Computed values

r²SCAN gives sudovikovite (platinum diselenide) (wavelength: 633, thickness: 10) a spectral reflectance at 633 nm of 48 %, a −ε1/ε2 at 633 nm of 0.00, a L* colour parameter of 74, a colour coordinate a* of 2, a color coordinate b* of -5 and a C* of 5. r²SCAN gives Ti3O5 (C2/m) (wavelength: 633, thickness: 10) a spectral reflectance at 633 nm of 37 %, a −ε1/ε2 at 633 nm of 0.00, a L* colour parameter of 59, a colour coordinate a* of 9, a color coordinate b* of 20 and a C* of 22.